Computed values

GaEt3 adsorbed on bare monoclinic HfO2(-111), associative (non-dissociative) adsorption at 0.76 nm⁻²; r2SCAN+rVV10; shortest bond from adsorbate C to surface Hf 2.78 angstrom; shortest bond from adsorbate H to surface Hf 2.35 angstrom; shortest bond from adsorbate Ga to surface O 1.94 angstrom; largest Δd(Ga-C) on adsorption 0.105 angstrom
Ga/W co-substituted anatase TiO$_{2}$ with 2 Ga and 1 W on the Ti sublattice per 16 f.u., most stable ordering identified (P$\bar{4}$m2), optimized at zero stress, undistorted anatase axes labeled so that a ≤ b; PBEsol on r2SCAN+rVV10 geometries (remark: not checked against measurements); average Born effective charge of W along the a axis 6.80 e; average Born effective charge of W along the b axis 6.80 e; mean tungsten Born dynamical charge along c 7.52 e; average Born effective charge of O along the a axis -3.06 e; average Born effective charge of O along the b axis -3.06 e; mean oxygen Born dynamical charge along c -2.70 e
α-cristobalite SiO$_{2}$(101) terminated by 4.9 non-geminal single silanol groups per nm², reaction O-Hf(NEtMe)3* + HCOOH → O-Hf(NEtMe)2(O2CH)* + HNEtMe (co-reactant's ligand exchange; following O-H* + Hf(NEtMe)4 → O-Hf(NEtMe)3* + HNEtMe; the grafted Hf is bonded to one O and one OH of the surface), 1.63 nm² simulation cell; rev-vdW-DF2//r2SCAN+rVV10 (remark: r2SCAN+rVV10 missed its lab check on barriers; a higher saddle may lie on the way; a lower path may exist; includes a rearrangement after desorption; the saddle may be that of another motion); max(E$_{j}$ − E$_{i}$) over all states i and later states j of the reaction path, including the desorbed state 0.52 eV
amorphous SiO$_{2}$ with an amorphous Al$_{2}$O$_{3}$ overlayer, O vacancy (charge +2; 1.2 Å into the amorphous Al2O3 from the interface; nearest its centre are O at 1.7 Å, Al at 1.9 Å and Al at 2.0 Å) in a stack; PBEsol on HSE06 geometries (remark: atoms' shifts narrowly missed their lab check; one small model of the interface; includes a wider rearrangement of the stack); defect-induced initial-state O 1s core-level shift for one atom 1.7 Å from the defect center 3.84 eV; defect-induced initial-state Al 2p core-level shift for one atom 1.9 Å from the defect center 1.91 eV; defect-induced initial-state Al 2p core-level shift for one atom 2.0 Å from the defect center 1.73 eV; defect-induced initial-state O 1s core-level shift for one atom 2.3 Å from the defect center 1.47 eV; defect-induced initial-state Al 2p core-level shift for one atom 2.5 Å from the defect center 1.07 eV; defect-induced ΔE$_{B}$(O 1s) (initial state, one atom 2.6 Å from the defect center, 3rd highest of 3 distinct values there) 0.99 eV
O-precovered Ru(0001) (0.25 ML, hcp sites, 2×2), N atom (in C3H9AlN; bonded to 3 C and Al) of reacted AlH3(NMe3) (split into C3H11AlN (on O and Ru) and H (on Ru)), adsorbate coverage of 0.99 per nm²; PBEsol ΔSCF on r2SCAN+rVV10 geometries (remark: its lab check passed, but had no case like this; other products may be lower; the hole is probably overscreened in this small cell); BE(N 1s) relative to the Fermi edge with single-line experimental calibration 401.73 eV
InGaZnO4 [P2/m], Mg on Zn's site next to interstitial O, Ga and Zn ordered in rows, charge -2, atom: Ga with 5 O at 1.87 to 1.99 Å, 1.9 Å from the defect; r2SCAN ΔSCF (remark: such values missed their lab check, which had only other elements); ΔE$_{B}$(Ga 2p) relative to the perfect crystal -1.01 eV; initial-state component of the gallium 2p XPS chemical shift, referenced to the defect-free host -0.97 eV; final-state term of the Ga 2p CLS (referenced to the defect-free bulk) -0.04 eV
oxygen interstitial defect in a-In-Ga-O, In/Ga = 3/1, site where it relaxes to a peroxide ion in the 0 charge state, with one O coordinated to In at 2.20 and 2.24 Å and the other to Ga at 1.89 Å and In at 2.14 Å; HSE06 (remark: a learned potential made the glass; not checked against measurements, and a related check on crystals missed; one site in one model); (2−/0) thermodynamic transition level above the valence band edge 1.71 eV
c-boron nitride, Ru interstitial defect, ground-state configuration along the migration path; PBEsol (remark: a rival form or path lies close; not checked against measurements); V$_{rel}$ (q = +1, E$_{F}$ = VBM) 23.5 Å3; relaxation volume in charge state +1 with the Fermi level at the conduction band minimum 24.0 Å3
YAgSi [P-62m], r2SCAN structure; HSE06; ⟨v$_{F}$⟩ 3.85 ×10⁵ m/s
aqueous cleavage of the Si-O bond of Si(CH3)3-OSiH3 (a cluster model of a low-k organosilicate) by acetic acid, associative pathway, 3 additional explicit waters, etchant concentration 1 mol/L; r2SCAN-D4/SMD//B3LYP-D4 (remark: this method missed its lab check); maximum Gibbs energy rise from the reactants or any minimum to a later transition state at 25 °C 113.3 kJ/mol; log10 of the pseudo-first-order Eyring rate constant per bond in s⁻¹ at 25 °C and 1 mol/L etchant -7.1
Al vacancy on Al-terminated fluorite PtAl2(111), ideal bulk truncation, energetically most favorable termination; PBEsol (remark: not checked against measurements); effective formation energy E$_{f}$,eff at T = 300 °C, referenced to the stoichiometric bulk 1.18 eV
cyclo-CCH$_{2}$CH$_{2}$CH(O)CHCH$_{2}$CH$_{2}$CH adsorbed on Rh(111); r2SCAN+rVV10//rev-vdW-DF2 (remark: the same calculation in rev-vdW-DF2 missed its lab check; the slab's lower magnetic state isn't used); formation energy E$_{f}$ with respect to gaseous H$_{2}$O, CH$_{4}$ and H$_{2}$ 7.61 eV
clean TiN(100), tricarbonyl(trimethylenemethane)ruthenium adsorbed on a full inhibitor layer of 1,2,4-triazole (bound by triazole → C2H2N3* + ½ H2; 5.6 per nm²), 1.78 nm² periodic slab model; r2SCAN+rVV10; shortest H–N distance between the molecule and an inhibitor (H in the molecule, N in the inhibitor) 2.52 angstrom; Δz of the precursor's Ru from the undisturbed layer's top heavy atom, positive above it 3.2 angstrom; net molecular charge in the adsorbed state (Bader partitioning) 0.00 e
amorphous In-Ga-Zn oxide (In:Ga:Zn = 3:1:1), In atom (bonded to 5 O at 2.12 to 2.17 Å), defect-free, quenched sample 1; r2SCAN with semicore states (remark: such values missed their lab check, which had only other elements; a learned potential made the glass; the sign means little, as η is near 1); C_Q (e²qQ/h) of ¹¹⁵In -171 MHz
Ru(EtCp)2 adsorbed on bare rutile SnO2(110), coverage 0.78 per nm², intact; ωB97M-V//r2SCAN+rVV10 (remark: not checked against measurements; depends on the slab's thickness); adsorbate binding energy E$_{b}$ (more negative = stronger binding) -1.74 eV
the reaction Mo((CH3)3CN)2(N(CH3)2)2(g) + 2 BH3(g) → Mo(s) + 2 BH2N(CH3)2(g) + 3 C2H4(g) + 2 HCN(g) + 3 H2(g); r2SCAN+rVV10//rev-vdW-DF2 (remark: this method missed its lab check, putting depositions too far uphill); reaction energy (electronic) 3.99 eV; reaction Gibbs energy at 200 °C with all gaseous species at partial pressures of 1 bar -1.57 eV; reaction Gibbs energy at 300 °C with all gaseous species at partial pressures of 1 bar -2.57 eV; reaction Gibbs energy at 400 °C with all gaseous species at partial pressures of 1 bar -3.57 eV